[r²SCAN] CsTiO2 (space group #227): E_form = -2.48 eV/atom
[r²SCAN] CaNiRh2B2 (space group Cmmm): magnetic moment per atom = 0.00 Bohr magnetons per atom
[r²SCAN] ZnO2 (space group Pa-3): volume per atom = 9.6 Å³/atom
[HSE06] Rb2Mg2O3 (space group #199): theoretical energy band gap = 3.06 eV